First-principles data

When LaZnPt4 (No. 65) is calculated with SevenNet-l3i5 (machine-learned potential), the elastic Debye temperature is 204.1 K.

When a 2D slab of MoReS4 (No. 59) (2-layer stack) is calculated with PBE+D3(BJ), the work function is 4.39 eV.

When TiCuAl3 (No. 156) is calculated with PET-OMat-S (machine-learned potential), the formation energy is -0.14 eV/atom.

We ran r2SCAN meta-GGA on TiSiC2 (No. 156) and found that its lattice constant a is 3.194 Å and its lattice constant c is 15.91 Å.